Calculated properties

formula & system & method & length of the new Ti-N bond in the product [Å] \\
\hline
β-Si$_{3}$N$_{4}$(0001) with 6.0 surface NH$_{2}$ and 6.0 surface NH species per square nanometre & reaction Hf-N-H* + TiCl4 → Hf-N-TiCl3* + HCl (next cycle's ligand exchange; following N-H* + HfCl4 → N-HfCl3* + HCl and then N-HfCl3* + NH3 → N-HfCl2(NH2)* + HCl and then N-HfCl2(NH2)* + NH3 → N-HfCl(NH2)2* + HCl and then N-HfCl(NH2)2* + NH3 → N-Hf(NH2)3* + HCl; the grafted Hf is bonded to one N and two NH2 of the surface), 1.50 nm² cell & r²SCAN+rVV10 & 1.85 \\